Calculated properties

orthorhombic Ti2SnMoS8 [Pmm2], in the Ti2VMoS8 lattice; rev-vdW-DF2 (remark: doubtful); optical extinction coefficient at a wavelength of 589 nm: 1.559
Ag2Bi2ZrO4Se2 [I4/mmm], +1.5% biaxial strain in the (001) plane; HSE06 (remark: doubtful); optical extinction coefficient at a wavelength of 589 nm: 0.205